DFT results

crystal	symmetry	case	functional	remark	net magnetization [μB per atom]
In2RhCoO8	P-1	-	AM05	-	0.2
alpha-VSr2O4	I4/mmm	+1% (001) biaxial strain	rMS-RPBEl	-	0.1
PbMnAg2Te4	I-42m	lattice fixed to that of Ag2HgPbTe4	HSE06	-	0.6
Fe2Al3	P-3m1	-	WC	not the ground state	0.7
CoAuAg2O4	Pm	lattice fixed to that of Na2AuCoO4	r2SCANh	-	0.0
InFe6Si	P4/mmm	-	GGA-PBEsol	-	1.4
Sc4HfTiIn6	I4/mmm	-	r²SCAN	doubtful: two programs disagree under PBEsol	0.3
La2Co4AsP3	Amm2	-	PBEsol+SOC	-	0.2
CuSiO3	Pmma	+1% biaxial strain in the (001) plane, other dimensions held	LDA	not the ground state	0.2
CuCo2Nb	P4/mmm	lattice fixed to that of NbRh2Cu	r²SCAN	-	0.5
Co2RuNb	P4/mmm	lattice fixed to that of VRuCo2	BEEF-vdW	-	0.0
GaAlCo4Fe2C2	I4/mmm	-	r²SCAN	-	0.8
GdSiO	C2/m	uniaxially strained by -2% along [11-20]	r²SCAN	-	0.0
MnCaAs	P4/nmm	-	BEEF-vdW	-	0.8
SnMn3Sc2	C2/m	-	r²SCAN	-	1.7
iron mononitride (FeN)	I4/mmm	-	SCAN+rVV10	-	0.0
manganese monoxide (MnO)	Cmc21	-1% (001) biaxial strain	vdW-DF-cx	-	0.0
nickel(II) niobate (NiNb2O6)	C2/m	-	PBEsol+SOC	-	0.2
V3Ba2O9	P21	+2.25% strain along the [001] axis, no transverse cell relaxation	HSEsol	-	0.1
copper(I) chromite (CuCrO2)	Cmcm	external pressure of 3 GPa	LDA	-	0.0
Ni5Cr	Cmmm	-	optB88-vdW	-	0.3
NiCoLa2O6	R-3	[11-20]–[1-100] shear strain: +1.2%	mBEEF	-	0.3
Co3CdGe2	P6/mmm	-	HSE06	-	0.8
Pd3Cr	Pm-3m	lattice fixed to that of CrRh3	GGA-PBEsol	-	0.6